DFT results

According to harmonic transition-state theory on rev-vdW-DF2, the reaction HN(CH3)2* → N(CH3)2* + H* on Co/Si-terminated CoSi2(110) (remark: this method missed its lab check on barriers) has a log10 k$_f$(200 °C) in s⁻¹ of 3.9, a log10 k$_f$(300 °C) in s⁻¹ of 5.5, a log10 k$_f$(400 °C) in s⁻¹ of 6.7, a log10 of the reverse rate constant in s⁻¹ at 300 °C, per site at unit coverages of 2.6 and a reactive sticking coefficient at 300 °C (log10) of -1.6. At the DFT (r2SCAN) level, a Ga dangling bond (backed by three N) with added SH near the interface of SiO2 on the polar faces of GaN (0.6 Å into the GaN from interface 1, the Ga face, (0001), of GaN against SiO2) (remark: one site in one model; the site was built around H, so may be tight; a lower structure may be missing; the passivant also bonds to other atoms; a nearby site is lower; a lower state of another sort isn't counted; its depth differs with its charge; not checked against measurements) shows a passivation reaction energy (negative if exothermic) exchanging atoms with orthorhombic S8 and H2 molecules (Fermi level at mid-gap of GaN) of -0.41 eV and an energy of passivation by H$_2$S with release of 1/2 H$_2$ (exothermic if negative), Fermi level at mid-gap of GaN of -0.13 eV. At the HSE06-D3(BJ)//r2SCAN+rVV10 level, the etch step (*N)Si(OH)3 + H2O(g) → *NH + Si(OH)4(g) (H2O breaking the last Si-N back bond, with a neighbouring group of the surface as the proton's relay; once the site has reacted with 2 H2O) on amorphous Si$_3$N$_4$ functionalized with NH$_2$ (4.3/nm²) and NH (4.3/nm²) (initial coordination shell of the reacting Si: 3 O at 1.62, 1.64 and 1.64 Å plus 1 N at 1.75 Å, scissile bond 1.75 Å, supercell area 1.16 nm²) (remark: r2SCAN+rVV10 missed its lab check on barriers; its edge-sharing tetrahedra may be unusually reactive; one patch of a glass that a learned potential made; one site of one small amorphous model; the surface is metastable, as it has a lower form) shows a forward barrier from the adsorbed state of 1.45 eV, an E$_{TS}$ (relative to separated reactants) of 0.88 eV, a reverse barrier from the adsorbed products of 1.73 eV and an overall energy barrier (largest increase from any state to a subsequent one, including desorption) of 1.45 eV. At the harmonic transition-state theory on optB88-vdW//rev-vdW-DF2 level, the reaction Ru(C2H5)Cp(CO)2* → Ru(C2H5)(CO)2* + (Cp)* on Ru(10-15) precovered with 8.9 O per nm² (1.69 nm² cell) (remark: the same calculation in rev-vdW-DF2 missed its lab check on clean surfaces' barriers; the layer has a lower arrangement that the search missed; the layer rearranges into a higher form than its reference, and a lower one may exist; the search may have missed a lower arrangement of the layer; DFT didn't follow the whole path; may be too fast, as any rise to the separated fragments isn't counted) shows a log10 of the reactive uptake coefficient at 300 °C, excluding site blocking by the layer of -4.0. According to PBEsol on HSE06 geometries, an indium–zinc defect pair (InGa–ZnGa) in β-Ga$_2$O$_3$ in C2/m (charge 0, spin 1/2, on the Ga site with 4 O at a mean 1.84 Å and the Ga site with 6 O at a mean 2.00 Å, about Cs symmetry, nucleus: Ga with 4 O at 1.83 to 1.87 Å, 4.44 Å from the atom with the most spin, mean of 2 alike) has a Voronoi atomic spin population ρ of 0.000 electrons. According to RPBE//rev-vdW-DF2, splitting of W(CO)$_5$* into co-products W(CO)$_4$* and CO* on the (110) face of tungsten (remark: this method puts whole depositions too far uphill; a ligand is bound by another atom than usual) has a surface reaction energy ΔE, each adsorbate in its own cell of -0.36 eV. According to DD-RSH-CAM, rhodium incorporated on the aluminum sublattice (RhAl) in luzonite-type Ga$_{0.75}$Al$_{0.25}$As (alloy with ordered site occupancies) (remark: a lower state may be missing; a charge may not be stable; unreliable, as a larger cell changes the relaxation energy greatly) has a structural relaxation energy after a defect of charge +1 captures an electron of 0.23 eV and an avg. phonon energy (e⁻ capture at q = +1) of 18 meV. According to r2SCAN molecular dynamics, the recoil ejection of Cl from the surface of reconstructed OH-terminated amorphous InGaZnO$_4$ surface with 0.9 HCl/nm² added (PKA: outermost Cl with 1 Cl–In bond to the surface, direction: outward normal, cell: 1.16 nm², temperature: 0 K) (remark: not checked against measurements; it probably comes clear as an ion, and the cost of making it neutral is counted; a learned potential made the glass) has a recoil energy threshold of 4.72 eV and a threshold recoil energy as a multiple of the removal energy without relaxation of 1.11. According to r2SCAN+rVV10, the ligand transfer F* + Sn(acac)2 → acac* + SnF(acac), which hands acac to the added Al atom (originally bonded to 5 F) on α-AlF3(01-12) with one added AlF3 unit (1.92 nm² cell) (remark: not checked against measurements; the product has a lower form) has a ΔE from the most strongly bound state found to the isolated products of 2.75 eV. At the PBEsol with a finer k-mesh on r2SCAN+rVV10 geometries level, a shorted capacitor of polar (Pca21) HfO2 (001) between VO2-ended SrVO3(001) electrodes (8 cation planes thick, cubic perovskite SrVO3 strained to fit the film, abrupt single-domain model, polarization counted from cubic fluorite) (remark: the same calculation in r2SCAN+rVV10 missed its lab check; the electrode is strained by up to 7.2%; an electrode reconstructed; sensitive to spin; includes any change in the interface's bonding) shows an electron barrier change ΔΦ$_n$ upon polarization switching (away from the electrode minus toward it) of -0.82 eV. At the PBEsol on HSE06 geometries level, Mg on Ti's site next to a vacancy of O in rutile TiO2 in P42/mnm (charge -1, spin 1/2, about C1 symmetry) shows a N↑ − N↓ summed over all Mg atoms of 0.00 electrons, a N↑ − N↓ summed over all O atoms of 0.02 electrons and a N↑ − N↓ summed over all Ti atoms of 0.98 electrons. At the rev-vdW-DF2 level, the dissociation step *CH$_2$C(C)C(C)CH$_2$ → *CH$_2$C(C)CC + *CH$_2$ on the (110) facet of RuAl terminated by both Al and Ru shows a d$_{TS}$(C–C) of the breaking bond of 2.06 Å, an absolute value of the transition-state imaginary frequency, frozen slab of 454 cm^-1, a total net Bader charge of the adsorbed species in the TS geometry of -1.98 e and a zero-point vibrational energy correction to the forward reaction barrier of -0.10 eV. According to DFT (r2SCAN), an N vacancy with added 2 H near the interface of pseudomorphic Al0.25Ga0.75N on GaN(0001) (1.0 Å into the Al0.25Ga0.75N from interface 1, the Ga face, (0001), of GaN against Al0.25Ga0.75N) (remark: one site in one model; not checked against measurements) has a passivation energy ΔE$_{pass}$ w.r.t. molecular H$_2$ at E$_F$ − E$_{VBM}$ = E$_g$/2 in GaN (< 0 if exothermic) of 0.35 eV. According to r2SCAN+rVV10, the reaction OH* + N2H4 → NHNH2* + H2O (surface group's replacement) on hydroxylated rutile SnO$_2$(110) with 4.7 terminal OH and 4.7 bridging OH per nm² (lateral cell area of 1.29 nm²) (remark: sensitive to the slab's thickness) has a change in the pre-reaction adsorption energy on including ZPE of 0.09 eV. At the r2SCAN+rVV10 level, the reaction H(g) + SiH2Cl* → SiH2* + HCl(g) (abstraction by a radical) at a surface C atom on otherwise H-passivated diamond(001)-2×1 (adjacent C-H group, surface supercell of 1.01 nm²) shows a difference in zero-point energy between the transition state and the adsorbed state of 0.01 eV, a ZPE(TS) − ZPE(separated reactants) of 0.03 eV, a change in the pre-reaction adsorption energy on including ZPE of 0.03 eV and a zero-point vibrational energy (ZPVE) correction to the reaction energy between separated reactants and separated products of 0.08 eV. According to optB88-vdW//rev-vdW-DF2, the reaction Cu(acac)2* + H* → Cu(acac)* + Hacac* on Al-terminated θ-CuAl2(001) (Hacac: acetylacetone (enol), acac: acetylacetonate) (remark: this method puts whole depositions too far uphill; the surface itself rearranges) has a surface reaction energy ΔE, each adsorbate in its own cell of -0.62 eV. At the DFT (r2SCAN) level, cobalt at an interstitial site ($\mathrm{Co_{i}}$) in corundum (Al$_2$O$_3$) (q = -1) (remark: such values missed their lab check, which had only other elements) shows an initial-state Al 2p core-level shift ΔE$_B$ with respect to the perfect crystal for the atom at 3.2 Å from the defect centre of -0.39 eV, an initial-state Al 2p core-level shift ΔE$_B$ with respect to the perfect crystal for the atom at 3.4 Å from the defect centre of -0.67 eV and an initial-state Al 2p core-level shift ΔE$_B$ with respect to the perfect crystal for the atom at 4.4 Å from the defect centre of -0.80 eV. At the TASK on r2SCAN geometries level, Ta-doped anatase TiO$_2$ (I41/amd) with 1.56% of the Ti sites substituted (4.6×10²⁰ cm⁻³) (neutral dopants arranged periodically, fixed undoped r2SCAN cell, without spin-orbit interaction) (remark: not checked against measurements) shows a height of the Fermi level above the conduction band bottom of 0.201 eV. At the r2SCAN molecular dynamics level, the recoil ejection of H2O from the surface of hydroxylated monoclinic HfO2(-111), with 2.3 terminal OH, 2.3 bridging OH and 2.3 H2O per nm² (1.59 eV center-of-mass recoil of H$_2$O along the outward normal, with its O atom 0.25 Å below the highest atom and 1 O-Hf bond to the substrate, cell area 1.31 nm², T = 0 K, one trajectory) (remark: may be off, as the trajectory didn't conserve energy well) shows a normal component of the H$_2$O kinetic energy after 13.3 fs of 1.16 eV, a normal component of the H$_2$O kinetic energy after 29.8 fs of 0.74 eV, a normal component of the H$_2$O kinetic energy after 49.3 fs of 0.49 eV, a normal component of the H$_2$O kinetic energy after 71.8 fs of 0.35 eV and a normal component of the H$_2$O kinetic energy after 100.3 fs of 0.27 eV. According to ωB97M-V/C-PCM//B3LYP-D4, acid hydrolysis of the Si–N bond in the silicon nitride cluster model SiF$_3$-N(SiH$_3$)$_2$ by H$_3$O⁺ in aqueous solution (6 additional explicit water molecules, 1 M etchant, associative mechanism) (remark: this method missed its lab check; in ωB97M-V/SMD it lies below a neighboring minimum, so is no barrier from that side; probably too high, as the hydronium must stay beside the bond) has a Gibbs free energy of the second transition state (H transfer) relative to the separated reactants at 25 °C of 44.7 kJ mol⁻¹. At the DD-RSH-CAM level, gadolinium incorporated on the aluminum sublattice (GdAl) in cubic ordered Ga$_{0.75}$Al$_{0.25}$P in P$\bar{4}$3m (alloy with ordered site occupancies) shows a sole stable charge state of 0.00 e. According to DFT (r2SCAN), an extra K atom in amorphous HfAl2O5 (charge +1, mean over cells' lowest sites) (remark: this method missed its lab check; a learned potential made the glass) has a first-neighbour distance of the K atom of 2.43 Å. At the r2SCAN+rVV10//rev-vdW-DF2 level, the reaction H2* + Cl* → HCl* + H* on Si-terminated C54-TiSi2(111) precovered with 10.3 Cl per nm² (1.36 nm² cell) (remark: the same calculation in rev-vdW-DF2 missed its lab check on clean surfaces' barriers; the layer has a lower arrangement that the search missed; the barrier may be far too high, as the path may not begin at the reactant's lowest pose; the surface itself rearranges; may include a further rebuilding of the surface; a lower path, on which other bonds change too, may exist) shows a change in apparent activation energy relative to the clean surface, both measured from the gas phase of 0.90 eV. At the ωB97M-V/SMD//B3LYP-D4 level, aqueous-phase Si–H bond breaking induced by F⁻ in the SiH(SiH$_3$)$_2$–H cluster representing Si (without additional explicit water molecules, etchant 1 mol L⁻¹, associative route) (remark: this method missed its lab check; with so few waters the separated reactants lie too high, so the etchant seems too reactive) shows a ΔE$_{elec}$ of the intermediate (adduct) vs. separated reactants of -51.3 kJ mol⁻¹ and an electronic energy ΔE of the product complex referenced to the free reactants of 46.2 kJ mol⁻¹. According to DFT (r2SCAN), an O atom (bonded to 2 Si at 1.68 to 1.71 Å and 1 Ti at 2.54 Å; 2.3 Å from the defect's centre; 2.3 Å into the amorphous SiO2 from the electrode's outer plane) at an O vacancy (2.0 Å into the amorphous SiO2 from the electrode's outer plane) in a stack of amorphous SiO$_2$ capacitor with TiN(001) electrodes and 1.7 excess O atoms per nm² (remark: one small model of the interface) has a ground-state Bader charge of O of -1.68 e and an electron gain on the core-hole atom in bands within about 1 eV of the Fermi level of 0.00. According to r2SCAN+rVV10, cation-codoped polar orthorhombic Hf$_{0.5}$Zr$_{0.5}$O$_2$ containing Y (3.12% of cation sites) and P (3.12% of cation sites) (fully relaxed, one Hf$_{15}$Zr$_{15}$YPO$_{64}$ special quasirandom structure (SQS), single-domain, x_1 along the long axis and x_3 along P, with P referenced to fluorite) has an e33 (clamped-ion) of 0.58 C/m2, an internal-relaxation part of the piezoelectric stress coefficient e33 of -1.91 C/m2 and an elastic stiffness coefficient C33, clamped-ion contribution of 432 GPa. At the HSE06 at r2SCAN's lattice level, a magnesium–nitrogen defect pair (MgAl–NO) in rhombohedral LaAlO$_3$ (charge +4, C1 symmetry, local vibrational mode: the highest of 4 found about its light atoms, mainly a stretch of O-N) (remark: its lab check passed, but had no case like this) shows a harm. freq. of 1396 cm^-1. According to RPBE//rev-vdW-DF2, cyclo[CH$_2$CH$_2$CH$_2$CHCH$_2$CH$_2$CHCH]* on Ir(100) (remark: the same calculation in rev-vdW-DF2 missed its lab check) has an E$_f$ (vs. CH$_4$(g), H$_2$(g)) of 8.42 eV. According to r2SCAN on HSE06 geometries, a beryllium–phosphorus defect pair (BeSi–PSi) in 4H-SiC in P6$_3$mc (4H polytype, charge 0, spin 1/2, on the hexagonal site of Si and the quasi-cubic site of Si, about C1 symmetry, nucleus: P with 4 C at 1.78 to 1.84 Å, part of the defect, 4.51 Å from the atom with the most spin) (remark: the isotropic part lacks core polarization) has a ³¹P Fermi contact hyperfine constant of -0.19 MHz and a ³¹P anisotropic hyperfine coupling constant b (A∥ = a + 2b) of 1.06 MHz. At the RPBE on rescaled r2SCAN geometries level, cleavage along a (001) plane doped with Ni at Mo sites in tetragonal MoSi$_2$ in I4/mmm (C11b structure, 2.44 Ni per nm² or 1 per 4 primitive cells of the plane, charge-neutral cell, cleaved between atomic planes 1.33 Å apart, Si-terminated on both sides) (remark: not checked against measurements) shows a relaxed ΔW$_{sep}$ per Ni atom (bulk-to-surface E$_{seg}$, negative if embrittling) of -1.93 eV, a relative shift of the relaxed separation work from the pure-crystal value of -17.1 % and an ideal work of separation to form two relaxed surfaces of 3.60 J m-2. According to r2SCAN molecular dynamics, a lattice P atom given an initial recoil energy in cubic InP in F$\bar{4}$3m ([0.17 -1 0.01] recoil in a 144-atom cell at 0 K, 4-fold In coordination, launched 48° from the vector to a bonded neighbour, initial line of flight passing 1.7 Å from the In atom 4.6 Å ahead) (remark: not checked against measurements) has a displacement threshold energy E$_d$ for creating a stable defect of any kind of 15.0 eV and a threshold displacement energy for Frenkel pair formation (not necessarily involving the struck atom) of 15.0 eV. At the optB86b-vdW level, WS$_2$ multilayer (N = 5) with AbA BcB CbC AcA CbC layer registry (site letters run upward through the stack, cations lowercase and anions uppercase) (remark: not checked against measurements; this method probably binds layers somewhat too strongly) shows an interlayer binding energy per unit area per interface of 25.18 meV/Å².